Calculated properties

Task: estimate the r2SCAN+rVV10 result for ZrSn2SSe5 [P3m1].
Answer: formation energy from the elements -0.8 eV per atom

Q: What does optB86b-vdW give for Mo₂Si [I4/mcm] (on the lattice of Ta2Si)?
A: The density of electronic states g(E) within roughly 0.2 eV on either side of the Fermi level is 0.879 states/eV per atom.

Q: What does HSE give for Au₇CuPd [P312]?
A: The mean atomic volume is 17 Å³/atom.

Q: What does MACE-MPA-0 (machine-learned potential) give for Sr2Sb2O2S3 [C2/m] (remark: without LO-TO splitting)?
A: The highest Γ-point phonon frequency is 612 cm⁻¹.